Simulation summary

Zn6Te5O (Pm) | SOGGA | calculated E_g 0.0 eV
GaAl₂P₃ (#44) | DFT-HSE06 | calculated E_g 2.3 eV
Na₂SiN₂ (#12) | HISS+SOC | calculated E_g 1.7 eV
Cs₃LaIn₂S₆ (#8) | DD-r2SCANH | calculated E_g 3.6 eV
MnCuP₄ (#10) | TM | calculated E_g 0.0 eV
Ag2SbAlTe4 (I-4) | DFT-PBEsol | calculated E_g 0.6 eV
Mo3S5Te (P31m) | PBEsol+DMFT | calculated E_g 0.4 eV
AgTaF6 (R-3m) | DFT-HSE06 | calculated E_g 5.7 eV
magnesium nitride chloride (#194) | evGW@r2SCAN | calculated E_g 4.6 eV
GaAl₄P₂As₃ (#160) | OFR2 | calculated E_g 1.4 eV
HgCd₂TeSe₂ (#8) | DFT-HSE06 | calculated E_g 0.4 eV
In₃BP₃Sb (#156), on the lattice of Ga3BP3Sb | TPSS | calculated E_g 0.0 eV